{"compound": "AlGa3P2Sb2", "space_group": "P3m1, No. 156", "method": "PBEsol", "formation enthalpy [eV/atom]": -0.22}
{"compound": "InBNAs", "space_group": "R3m", "method": "PET-OMat-S (machine-learned potential)", "formation enthalpy [eV/atom]": -0.10}
{"compound": "MnTa2Ti3", "space_group": "R-3m, No. 166", "method": "AM05", "remark": "doubtful: it includes the strain energy of another functional's geometry", "formation enthalpy [eV/atom]": -0.07}
{"compound": "AlCOY", "space_group": "R-3m, No. 166", "method": "PBEsol", "formation enthalpy [eV/atom]": -1.70}
{"compound": "Cs2HgTe2", "space_group": "I4/mmm, No. 139", "method": "r²SCAN+D3(BJ)", "formation enthalpy [eV/atom]": -0.89}
{"compound": "NiZn2", "space_group": "P-3m1, No. 164", "method": "PET-OMat-S (machine-learned potential)", "formation enthalpy [eV/atom]": -0.09}
{"compound": "MgLaNi2Ge2", "space_group": "P-3m1", "method": "GAM", "formation enthalpy [eV/atom]": -0.42}
{"compound": "BaCdS2", "space_group": "R-3m, No. 166", "method": "SCAN", "remark": "doubtful: it includes the strain energy of another functional's geometry", "formation enthalpy [eV/atom]": -1.39}